KAcSnS3 (space group P21/m)
functional: r2SCAN+rVV10
minimum Sn–S interatomic distance: 2.53 angstrom
minimum Ac–S interatomic distance: 2.95 angstrom
minimum K–S interatomic distance: 3.24 angstrom